Computed values

amorphous SiO2 with 1.4 free OH per nm², etch step (*O)SiF3 + HF(g) + HF(g) → *OH + HF(g) + SiF4(g) (HF breaking the last Si-O back bond, with a second HF as the proton's relay; once the site has reacted with 2 HF), at the Si that starts bonded to F at 1.56, F at 1.57, F at 1.58 and O at 1.59 Å, whose 1.59 Å bond breaks, 1.45 nm² cell | rev-vdW-DF2//r2SCAN+rVV10 (remark: not checked against measurements; one patch of a glass that a learned potential made; one site of one small amorphous model; the surface is metastable, as it has a lower form) | combined adsorption energy E_ads of both molecules in the pre-reaction complex (negative if favourable) -1.12 eV | E_rxn (non-interacting products minus non-interacting reactants) 0.04 eV | adsorbed product complex energy with respect to the isolated reactants -0.78 eV | total desorption energy of the two gaseous products 0.82 eV